Simulation summary

| formula | space group | method | heat of formation [eV atom⁻¹] |
|---|---|---|---|
| Be2Ga2SnO7 | Cmc21 | DFT (r2SCAN) | -2.22 |
| Ag₅Sc₆ | Immm | DFT (r2SCAN) | -0.16 |
| Y₂Te₃ | Immm | r2SCANh | -1.73 |
| Sn₁₂CdTe₁₀S₃ | R3 | DFT (r2SCAN) | -0.29 |
| LiCuBe6Al | I41md | DFT (r2SCAN) | -0.07 |
| In₃BrCl₃ | Pm3̄m | r2SCAN+rVV10 | -0.85 |
| IrBi₃O₇ | Cmcm | DFT (r2SCAN) | -1.14 |
| CoTaSi | Pnma | DFT (r2SCAN) | -0.68 |